Computed values

r2SCAN meta-GGA gives LuAgMo<sub>2</sub>O<sub>8</sub> in P-3m1 (remark: doubtful) an electron band mass of 2.23 m_e.